{"formula": "KCuFe2O4", "sg": "#187", "xc": "r2SCAN+U with independent particles and r2SCAN+U's gap, at long wavelengths", "IPA birefringence Δn(0) in the static limit": 0.166, "independent-particle refractive index in the long-wavelength limit": 2.48}
{"formula": "Li2MgSe2", "sg": "#160", "xc": "DD-RSH-CAM with spin-orbit coupling", "calculated energy gap [eV]": 3.40}
{"formula": "NiMnO2", "sg": "#166", "xc": "r2SCAN+U", "ΔH_f [eV/atom]": -1.60}
{"formula": "HfMoTeSe3", "sg": "#164", "case": "temperature: 300, bands: hse06, doping: 20", "xc": "Boltzmann transport at a constant relaxation time (r2SCAN's bands fitted to HSE06's, with spin-orbit coupling)", "S (p-type, 10²⁰ cm⁻³, 300 K, constant τ) [μV/K]": 95, "hole m*_cond at p = 10²⁰ cm⁻³ and 300 K [m_0]": 0.59, "p-type N_v*K* at 300 K and a carrier density of 10²⁰ cm⁻³": 1.4, "p-type power factor maximised over carrier concentration at 300 K for a 10 fs scattering time [μW/(cm K²)]": 4.5, "doping-optimized p-type power factor along the most favorable axis at 300 K for a 10 fs scattering time [μW/(cm K²)]": 6.7, "best-to-worst-axis S²σ ratio at 300 K, at the hole concentration that maximizes the best-axis S²σ": 1000}
{"formula": "Co2GaAl", "sg": "Fm-3m", "xc": "r2SCAN", "calculated energy gap [eV]": 0.00}
{"formula": "AgAu2Ge2Si3P6", "sg": "#121", "case": "temperature: 900, bands: hse06, carriers: holes, doping: 19", "xc": "perturbation theory (r2SCAN)", "AMSET input high-frequency relative permittivity": 19.1}
{"formula": "Cs2HgGe", "sg": "#63", "xc": "HSE06", "calculated energy gap [eV]": 0.55}
{"formula": "SiP4SeCl2", "sg": "P-1", "case": "gap: HSE06, wavelength: 589, thickness: 500", "xc": "r2SCAN with independent particles and HSE06's gap", "variation of the optical absorption onset with polarisation [eV]": 1.79, "absorption coefficient at 589 nm [per μm]": 1.42, "maximum theoretical power conversion efficiency (PCE) of a solar absorber layer 500 nm thick [%]": 31.0, "IPA optical dielectric constant": 6.32}
{"formula": "BeCrO4", "sg": "I-4", "xc": "r2SCAN+U", "net magnetization [μB/atom]": 0.00}
{"formula": "Ca3Sb2", "sg": "P312", "xc": "HSE06", "calculated direct gap E_g^dir [eV]": 0.50, "crystallographic density D_x [g/cm^3]": 3.64, "signed distance to the hull of all other phases (positive above) [meV/atom]": 34}
{"formula": "Ag2CuO4", "sg": "#88", "xc": "r2SCAN+U", "ΔH_f [eV/atom]": -0.27}
{"formula": "TiMo6S8", "sg": "#1", "xc": "r2SCAN", "net magnetization [μB/atom]": 0.00}